{"formula": "monoclinic SbAs7", "sg": "Pm", "case": "+0.5% biaxial strain in the (100) plane", "xc": "PBE+D3(BJ)", "cell volume per atom [A^3/atom]": 22.1}
{"formula": "Tl2SbBi", "sg": "P4/mmm", "case": "+2% uniaxial strain along [001], other dimensions held", "xc": "PBE", "N(E) within ~0.2 eV of EF [states/eV per atom]": 0.520, "mean magnitude of the group velocity on the Fermi surface [10⁵ m/s]": 6.414}
{"formula": "EuSiSb2", "sg": "P3m1", "xc": "SevenNet-l3i5 (machine-learned potential)", "remark": "doubtful: it relaxed to a cell whose proportions differ from the given one's by over 8%", "VRH shear modulus G [GPa]": 6.31, "Hill Young's modulus EH [GPa]": 17.61, "elastic stiffness c11 [GPa]": 34.05, "elastic stiffness c12 [GPa]": 18.77, "elastic stiffness c13 [GPa]": 24.16, "elastic stiffness c33 [GPa]": 65.05}
{"formula": "ScVC2", "sg": "R-3m", "case": "+1.2% biaxial strain in the (10-10) plane", "xc": "PBE", "strain perpendicular to the (10-10) plane [%]": -0.735}